DFT results

crystal; system; theory; remark; result
C diffusion along the coincidence interface of Cu(111) with bcc Ta(110); coincidence lattice with 14:10 surface cells, θ = 10.2°, ε(Ta) = 3.1%, -2.7%; RPBE; "the same calculation in r2SCAN missed its lab check; an idealized interface"; energy of substitutional C above the most favourable C configuration there 0.42 eV
C interface diffusion at the Ir(111) ∥ TaN(0001) CSL interface (WC-type TaN, N termination); commensurate 16:13 interface supercell, rotated 13.9°, TaN strained 2.7%/2.7%; r2SCAN meta-GGA; "this method missed its lab check; an idealized interface"; "energy of substitutional C above the most favourable C configuration there 0.00 eV; energy of the C interstitial relative to the lowest-energy C configuration there 0.56 eV"
grain boundary diffusion of C in bcc Ta along the Σ3(111)[1-10] symmetric tilt boundary; -; r2SCAN meta-GGA; this method missed its lab check; "energy of substitutional C above the most favourable C configuration there 0.52 eV; energy of the C interstitial relative to the lowest-energy C configuration there 0.00 eV"
C diffusion along the symmetric tilt grain boundary of hcp Ru with boundary plane (10-13) and tilt axis [1-210]; -; RPBE; the same calculation in r2SCAN missed its lab check; "energy of substitutional C above the most favourable C configuration there 2.57 eV; energy of the C interstitial relative to the lowest-energy C configuration there 0.00 eV"
C diffusion along the coincidence interface of Rh(111) with two sheets of graphene; matched at 13:16 surface cells, rotated by 13.9°, graphene strained by -1.6% and -1.6%; r2SCAN+rVV10; "the same calculation in r2SCAN missed its lab check; an idealized interface"; "energy of substitutional C above the most favourable C configuration there 1.00 eV; energy of the C interstitial relative to the lowest-energy C configuration there 0.00 eV"
C diffusion along the Σ11 (332)[1-10] symmetric tilt grain boundary in bcc Mo; -; DFT (PBEsol); the same calculation in r2SCAN missed its lab check; "energy of substitutional C above the most favourable C configuration there 2.16 eV; energy of the C interstitial relative to the lowest-energy C configuration there 0.00 eV"